AlBiO3 (C2/m), +1% biaxial strain in the (001) plane by DFT (LDA) => cell volume per atom 11.9 Å³/atom
LaRhSi3 (Fmm2) by DFT (r2SCAN) => cell parameter a 6.043 Å, unit-cell parameter b 6.037 Å, c-axis length 9.872 Å, density 6.014 g/cc, average nearest-neighbor distance 2.537 Å, average bond length from Rh to its 5 closest atoms 2.386 Å
Ti2RuNiAl2 (P-6m2) by DFT (r2SCAN) => cell volume per atom 14.3 Å³/atom
rhombohedral CdPb4Se2Te3 (R3m) by MACE-MPA-0 (machine-learned potential) (remark: without LO-TO splitting) => top zone-centre optical mode 147 1/cm
cubic CuGeSb (P213) by TPSS (remark: doubtful: it includes the strain energy of another functional's geometry) => formation energy from the elements 0.15 eV atom⁻¹
trigonal Cd3MgS4 (P3m1), uniaxial strain ∥ [0001]: +1.5% by DFT (LDA) => cell volume per atom 23.7 Å³/atom
trigonal CaF6InV (P312) by PET-OMat-S (machine-learned potential) => shear modulus (VRH average) 10.06 GPa, polycrystalline Young's modulus (Hill) 26.87 GPa, c11 60.45 GPa, c12 39.03 GPa, c13 16.57 GPa, c33 23.49 GPa
tetragonal Al6NbTa (P4/mmm), using the TaNbW6 cell parameters by hybrid DFT (HSE06) => N(E) within ~0.2 eV of EF 0.848 states/eV per atom
monoclinic As2In5P2Sb (Cm), uniaxial strain ∥ [100]: -0.8% by PET-OMAD-S (machine-learned potential) => strain energy 0.414 meV per atom, longitudinal stress in uniaxial tension (+) or compression (−) -0.619 GPa
B2NP (Pmn21) by PET-OMAD-S (machine-learned potential) => bulk elastic modulus 220 GPa
monoclinic Mg4SSeTe2 (Cm) by HSEsol => calculated bandgap energy 2.41 eV
orthorhombic AuLaS3Sr (Cmcm) by r²SCAN+SOC => calculated minimum direct band gap 1.903 eV